Computed values

## a-SiO₂ (4.1 Si-CH₃/nm²), surface Si atom (bonded to 3 O, and to O of the adsorbate; 1.5 Å below the adsorbate-free surface's top heavy atom) beside reacted EtCOOH (turned into C4H9O2 (with CH3 from the slab, on Si)), coverage 0.69 per nm²
HSE06 ΔSCF on r²SCAN+rVV10 geometries results
remark: its lab check passed, but had no case like this; one small patch, and a learned potential made the glass; other products may be lower
silicon 2p3/2 ionisation energy referred to the adsorbate-free surface's vacuum level after calibration against a single measured line: 107.91 eV
XPS chemical shift of Si 2p3/2 from the substrate component: -0.19 eV

## pristine (100) surface of TiN, phenylphosphonic acid adsorbed, 1.16 nm² cell, gas at 10 Pa
transition-state theory on optB88-vdW//r²SCAN+rVV10 results
remark: not checked against measurements
lg θ_eq for molecular adsorption at 250 °C, with no reactions considered: 0.0

## gas-phase reaction GaMe2(CF3) → GaMe2 + CF3
ωB97M(2)//PBE0-D3(BJ) results
remark: not checked against measurements
ΔH_diss(298 K) of the bond: 324.5 kJ mol⁻¹

## gaseous V(NMe2)4, name: tetrakis(dimethylamido)vanadium
ωB97M-V//ωB97X-D3(BJ) results
remark: not checked against measurements
vertical IE: 6.90 eV
adiabatic ionization energy (AIE): 6.12 eV
EA_adiab: 0.72 eV
vertical detachment energy (VDE) of the anion: 1.29 eV

## m-HfO₂ (space group P21/c) with substitutional Sc at 3.12% of cation sites and F at 1.56% of anion sites, stress-free, one quasi-random Hf31ScO63F cell
r²SCAN+rVV10 results
remark: not checked against measurements
min(a_pc, b_pc, c_pc): 5.093 angstrom
intermediate pseudocubic lattice constant: 5.180 angstrom
pseudocubic long-axis length: 5.264 angstrom

## 5-layer stack of BN in Ab Bc Ca Ab Ca stacking, sites lettered from the bottom, anions in capitals
DFT (LDA) results
remark: not checked against measurements
average electrostatic potential at the atoms of layer 2 relative to those of layer 1 (layers numbered from the bottom): 163.4 mV
average electrostatic potential at the atoms of layer 3 relative to those of layer 2 (layers numbered from the bottom): 147.8 mV
average electrostatic potential at the atoms of layer 4 relative to those of layer 3 (layers numbered from the bottom): 141.7 mV
average electrostatic potential at the atoms of layer 5 relative to those of layer 4 (layers numbered from the bottom): -157.4 mV

## monoclinic HfO₂ (P2₁/c), nitrogen dopant on an oxygen site (N_O), on the O site with 3 Hf neighbours at a mean 2.08 Å, net spin 0 μB at charge +1 and 1 μB at charge 0
DD-r²SCAN results
remark: one charge is never the lowest (negative U); a lower electronic state was found; such values missed their lab check
ΔE_rel at q = +1, initial geometry q = 0: 2.24 eV
ΔE_rel at q = 0, initial geometry q = +1: 4.33 eV

## (0001) face of beta-Si₃N₄ bearing 6.0 NH₂ and 6.0 NH species per square nanometre, C atom (in C3H9Si; bonded to 3 H and Si; one of 3 alike) of the adsorbed product of the step N-H* + SiMe3Cl → N-SiMe3* + HCl, coverage 0.67 per nm²
r²SCAN on r²SCAN+rVV10 geometries results
remark: the product may have lower forms
ground-state Bader charge of C: -0.73 e
Bader charge on core-ionised C, counting the hole's positive charge: -1.39 e
Bader electron gain ΔN of the adsorbate in response to core ionization (overestimates the transferred charge): 0.10
range of initial-state C 1s core-level shifts among like atoms (max − min): 0.20 eV